Crystal; Symmetry; System; Method; Remark; Result
monoclinic HfO2; P21/c; La on Hf's site next to interstitial Cu, charge 0; DFT-r2SCAN; -; net atomic charge from Bader analysis for one O atom 5.7 Å from the center of the defect -1.29 e
OH-terminated m-ZrO2(-111) (4.5 bridging OH nm⁻²); -; "O atom (in C9H17N2O3Zr; bonded to C and O, and to Zr of the surface) of the adsorbed product of the step O-Zr(C5H5)(NMe2)2* + O3 → O-Zr(C5H5)(NMe2)(NMeCH2-OOOH)* (earlier: ZrCp(NMe2)3 binds at O-H and loses NMe2 as HNMe2), at a coverage of 0.75/nm²"; r²SCAN on r²SCAN+rVV10 geometries; "the product may have lower forms; less sure, as electrons probably drifted into a level that the hole pulls down"; "QTAIM charge of O in the presence of the core hole, including the hole's charge -0.41 e; core-hole-induced increase in the adsorbate's Bader electron count (overestimates CT) 0.25"